Ga3Al3As2Sb4 (Cm) was studied in MS2, where its mh* (harmonic average over directions) equals 0.183 m0.